Within BLYP, Pt4Ni3 (R3) (spins ferromagnetic) is found to have a density of states within about 0.4 eV of the Fermi level of 1.468 states/eV per atom, a spin polarisation near the Fermi level of -42.46 % and a largest spin moment on one atom of 0.756 μB.
Within PBEsol, HfTaNb2Ni4Si8 (I4mm) (antiferromagnetic order between adjacent (110) planes) is found to have a density of states within about 0.4 eV of the Fermi level of 0.582 states/eV per atom, a spin polarisation near the Fermi level of -1.53 %, a largest spin moment on one atom of 0.078 μB and an energy relative to the ferromagnetic start of 0.00 meV per Ni atom.